Calculated properties

| Formula | Case | Functional | d_min(B–O), q = +5 [Å] | off-centre displacement of the B atom at charge +5 [Å] | d_min(B–O), q = +3 [Å] | off-centre displacement of the B atom at charge +3 [Å] | d_min(B–O), q = +2 [Å] | off-centre displacement of the B atom at charge +2 [Å] |
|---|---|---|---|---|---|---|---|---|
| rhombohedral perovskite lanthanum aluminum oxide | B(O) center | r2SCAN meta-GGA | 1.36 | 2.58 | 1.41 | 0.89 | 1.49 | 0.87 |